First-principles data

At the rev-vdW-DF2 on r²SCAN+rVV10 geometries level, the reaction Zr-O + H2 → Zr-H + H-O of one molecule with one Zr-O bond in ZrO<sub>2</sub> in the amorphous state (bond selected as typical, Zr–O distance 2.13 Å, first shell of 6 O for the attacked Zr and 3 Zr for the leaving O, Zr–O–Zr angles involving the bond 110°, 143°) (remark: not checked against measurements; a learned potential made the glass; other bonds change too; the search is unsure in glasses with a metal) shows an encounter complex energy relative to the infinitely separated molecule and glass of 1.50 eV.